Compound & System & Theory & Remark & O K-edge σ$_{abs}$ at peak 1 of 3 [Mb] & O K-edge XAS intensity at the top of peak 2 of 3 (as a cross section) [Mb] & Maximum cross-section of the 3rd of 3 peaks in the O K-edge absorption spectrum [Mb] \\
\hline
low-density a-InGaZnO$_{4}$ (ρ = 5.24 g/cm³) & O atom (neighbours In at 2.11 Å (which has 6 O), In at 2.16 Å (5 O), In at 2.17 Å (6 O), In at 2.37 Å (6 O)), defect-free, quenched sample 8, 1 eV broadening, energy scale calibrated to ZnO's measured peak & LAK with a full core hole on r2SCAN geometries & not checked against measurements; a learned potential made the glass & 1.33 & 1.00 & 0.38 \\